Computed values

bare Cu2O(111), ordered monolayer of the sulfonic acid C6H6O3S (R-SO3H → RSO3* + H*, R = phenyl, H* on a surface anion), 4.84 molecules per nm², 3 per cell by BEEF-vdW on rev-vdW-DF2 geometries (remark: this kind of calculation missed its lab check; such changes were mostly too negative; a non-stoichiometric surface may be more stable; not every molecule is bonded to the surface; protons moved, so the layer isn't quite the equation's product; includes a rearrangement of the surface) → work function shift ΔΦ on coating (vacuum-level step, excluding band bending) 0.47 eV
dissociation of adsorbed HCOOH into adsorbed COOH and H on Mo(321) with 2.4 preadsorbed Cp ligands per nm², in-plane cell area 1.67 nm² by harmonic transition-state theory on optB88-vdW//rev-vdW-DF2 (remark: the same calculation in rev-vdW-DF2 missed its lab check on clean surfaces' barriers; the layer has a lower arrangement that the search missed; the barrier may be far too high, as the path may not begin at the reactant's lowest pose) → log10 of the forward rate constant in s⁻¹ at 200 °C 5.4, log10 of the forward rate constant in s⁻¹ at 300 °C 6.8, log10 of the forward rate constant in s⁻¹ at 400 °C 7.7, log10 of the reverse reaction rate per site in s⁻¹ at unit coverages and 300 °C 4.2
Si$_{3}$N$_{4}$ (amorphous, surface F: 4.3 nm⁻², surface NH: 4.3 nm⁻²), etch step H(g) → H (on the site's neighbour N), with the surface's Si-N parted (the first reaction of H• near the Si-N back bond of (*N)2SiF2; once the site has reacted with 1 HF), near the site: one N that starts bonded to Si at 1.72, Si at 1.74 and Si at 1.77 Å, 1.16 nm² cell by HSE06-D3(BJ)//r²SCAN+rVV10 (remark: not checked against measurements; its edge-sharing tetrahedra may be unusually reactive; one patch of a glass that a learned potential made; one site of one small amorphous model; the surface is metastable, as it has a lower form) → ΔE$_{rxn}$ from isolated reactants to product -0.20 eV
4H-SiC (P63mc), Al on Si's site next to Sc on Si's site, 4H polytype, charge -1, spin 1/2, on the hexagonal site of Si and the quasi-cubic site of Si, about Cs symmetry, nucleus: Sc with 4 C at 2.09 to 2.17 Å, part of the defect, 2.14 Å from the atom with the most spin by DD-PBE0 on HSE06 geometries (remark: not checked against measurements; the sign means little, as η is near 1) → e²qQ/h of ⁴⁵Sc 13.2 MHz